Compound	Space group	System	Functional	Mean distance to the nearest neighbour [Å]	Distance between the film's outermost nuclei [Å]	Shortest distance between two atoms [Å]
tetragonal CaLa2As2(100) surface	P4/mbm	12.0 Å film	r²SCAN	2.977	10.43	2.900